First-principles data

Within AM05, ordered Ti3RuZn0.5Cd1.5 (space group I4mm) is found to have a density of states within about 0.4 eV of the Fermi level of 0.882 states/eV per atom.
Within DFT (PBEsol), Al3AuCu2Zr3 (space group P-62m) is found to have a density of states within about 0.2 eV of the Fermi level of 0.382 states/eV per atom, a shear modulus (Hill average) of 73.27 GPa, a Young's modulus (Hill average) of 186.3 GPa, an elastic constant C11 of 217.7 GPa, an elastic constant C12 of 79.67 GPa and an elastic constant C13 of 106.0 GPa.